Calculations on Sc$_{2}$N (R$\bar{3}$m, rhombohedral) with LDA yield an electronic density of states near the Fermi level (within about 0.2 eV) of 0.891 states/eV per atom.
With WC+SOC, we obtain for Mg5Sc4 (I4/mmm) an electronic density of states near the Fermi level (within about 0.4 eV) of 1.023 states/eV per atom.
With HSE06, we obtain for a neutral Y-site vacancy (next to 2 C and 1 N) in Y$_{8}$C$_{3}$N (R$\bar{3}$m, rhombohedral) (periodic cell with 24 atoms) an electronic density of states near the Fermi level (within about 0.4 eV) of 0.518 states/eV per atom.
With HSE06, we obtain for CrAl$_{4}$ (101) (I4/m, tetragonal) (d$_{slab}$ = 12.1 Å) (remark: doubtful: it includes the strain energy of another functional's geometry) a surface energy γ of 0.6 J/m².
Calculations on CsMnBiCl$_{6}$ (11$\bar{2}$0) (P312, trigonal) (d$_{slab}$ = 13.7 Å) with r2SCAN+rVV10 yield a magnetic moment per atom of 0.6 Bohr magnetons per atom.
Calculations on Cu$_{2}$CdSiS$_{4}$ (I$\bar{4}$2m, tetragonal) with r2SCAN yield an electron effective mass m* of 0.21 m₀.
With MACE-MPA-0 (machine-learned potential), we obtain for Zr$_{8}$Cr$_{2}$FePt (C222, orthorhombic) a G$_{VRH}$ of 17.10 GPa, a Hill-averaged Young's modulus of 48.63 GPa, a highest Gamma-point phonon wavenumber of the calculated cell of 185.7 1/cm, a ΔE$_{mix}$ vs. C222 Zr$_{8}$Fe$_{3}$Pt and C222 Zr$_{8}$Cr$_{3}$Pt of -1.429 meV/atom, an isotropic Poisson ratio (VRH) of 0.422 and an isotropic aggregate V$_{P}$ of 4.084 km/s.
With PBEsol, we obtain for an Au substitutional on Ni in FePt$_{2}$Ni (P4/mmm, tetragonal) (1/8 substitution) an electronic density of states near the Fermi level (within about 0.4 eV) of 0.967 states/eV per atom, a spin polarization P close to the Fermi level of -52.83 %, a net μ$_{spin}$ per cell of 36.82 μ_B and a maximum local spin moment of 3.195 μ_B.
Calculations on a neutral Sr vacancy in SrYAl4 (F-43m) (24-atom cell) with HSE06 yield an electronic density of states near the Fermi level (within about 0.4 eV) of 0.428 states/eV per atom.
With optB88-vdW, we obtain for Sn substituting for Ga (site 1 of 3) in Ga3Al5N7As (Cm) (1 in 6) (remark: doubtful: it includes the strain energy of another functional's geometry) a ΔE$_{sub}$ of 2.5 eV.
With r2SCAN, we obtain for IrCo$_{6}$ (P$\bar{6}$m2, hexagonal) an electronic density of states near the Fermi level (within about 0.4 eV) of 0.882 states/eV per atom, a spin polarization P close to the Fermi level of -51.85 % and a maximum local spin moment of 1.900 μ_B.
With HSE06, we obtain for a (010)-oriented film of PtNi$_{2}$ (around 11 Å in thickness) (remark: doubtful: the cells may be in different spin or electronic states, so their differences needn't come from the stated change) a vacuum work function of 4.9 eV.
Calculations on Zr$_{2}$PdSi$_{2}$ (P4/mbm, tetragonal) with HSE06 yield an electronic density of states near the Fermi level (within about 0.4 eV) of 0.288 states/eV per atom.
Calculations on a neutral Ge-site vacancy (site 1 of 3) in Ge$_{7}$C (R3m, rhombohedral) (biaxially strained by -1.6% in the (111) plane, supercell of 32 atoms, germanium-rich) with LDA (remark: doubtful: it includes the strain energy of another functional's geometry) yield a formation enthalpy of 2.0 eV.
Calculations on a Pb substitutional on Mg in post-perovskite MgGeO$_{3}$ (1/6 substitution) with HSE06 (remark: doubtful: it includes the strain energy of another functional's geometry) yield a ΔE$_{sub}$ of 5.9 eV.
With HSE06, we obtain for a Zn substitutional on Cu (site 2 of 3) in Ag$_{3}$Cu$_{3}$P$_{2}$S$_{8}$ (P1, triclinic) (1/6 substitution) a calculated E$_{LUMO}$ − E$_{HOMO}$ of 0.927 eV, a net μ$_{spin}$ per cell of 1 μ_B and a maximum local spin moment of 0.231 μ_B.
With PET-OMat-S (machine-learned potential), we obtain for CuNiSbS$_{3}$ (001) (P2$_{1}$2$_{1}$2$_{1}$, orthorhombic) (d$_{slab}$ = 12.1 Å) a surface energy γ of 0.2 J/m².
With HSE06, we obtain for CaYAgS$_{3}$ (C2/m, monoclinic) a calculated largest gap near E$_{F}$ of 1.610 eV and a calculated E$_{LUMO}$ − E$_{HOMO}$ of 1.610 eV.
Calculations on Hf$_{4}$Zn$_{5}$GaAl$_{6}$ (Fmmm, orthorhombic) (intermediate pair) with r2SCAN (remark: doubtful) yield a pair interaction energy E$_{int}$ (negative values indicate attraction) of 0.006 eV.
Calculations on NbSi (P2$_{1}$3, cubic) with PBEsol yield an electronic density of states near the Fermi level (within about 0.2 eV) of 0.527 states/eV per atom.
With r2SCAN+rVV10, we obtain for the (110) surface of TaMnFeSn (F-43m) (10.7 Å film) a surface energy γ of 1.7 J/m².
With r2SCAN, we obtain for As substituting for Ge in YCoRuGe2 (I-4m2) (25% As) an electronic density of states near the Fermi level (within about 0.4 eV) of 0.416 states/eV per atom.
With HSE06, we obtain for a Ge substitutional on In (site 2 of 5) in In$_{5}$Al$_{2}$P$_{7}$ (P1, triclinic) (1/10 substitution) a calculated largest gap near E$_{F}$ of 1.589 eV and a calculated E$_{LUMO}$ − E$_{HOMO}$ of 0.000 eV.
Calculations on a Zr substitutional on Hf in HfMoN (P4/nmm, tetragonal) (x_Zr = 12.5%) with r2SCAN yield a unit-cell edge length a of 3.184 Å, a c of 7.803 Å, a mean dopant-site bond length (CN = 5) of 2.280 Å and a volume change per atom of 0.296 %.